Calculated properties

r2SCAN+rVV10 predicts that a surface Si atom (bonded to Co, and to O and 2 Cl of the adsorbate; 1.2 Å above the adsorbate-free surface's top heavy atom) beside reacted WOCl4 (split into Cl2OW (on Co and Si), Cl (on Si) and Cl (on Co and Si)) on adsorbate-free CoSi$_2$(111) cut to expose an intact Si-Co-Si sandwich layer (coverage 0.91 per nm²) (remark: other products may be lower) has a silicon–cobalt bond length of 2.16 angstrom, a surface–adsorbate Si–O bond length of 1.67 angstrom, a shortest Si–Cl_ads bond distance of 2.05 angstrom and a longest Si–Cl(ads) bond length of 2.39 angstrom.